DFT results

| compound | space group | theory | remark | result |
|---|---|---|---|---|
| rhombohedral TbBiSe₃ | R3m | r²SCAN+D4 | 4f moments left out | net magnetic moment 0.00 μB per atom |
| orthorhombic MgNb₂O₆ (magnesium metaniobate) | Pbcn | r²SCAN+U, scaled to measurement | - | energy of Mn²⁺'s emission from r2SCAN+U 1.73 eV |